Calculated properties

tetragonal Ba₃Fe₄Pd₂As₆ (space group I4/mmm) by r2SCAN => bulk modulus B 61 GPa
monoclinic Zr₄V₃CrAs₄ (space group Pm) by PBEsol => bulk modulus B 170 GPa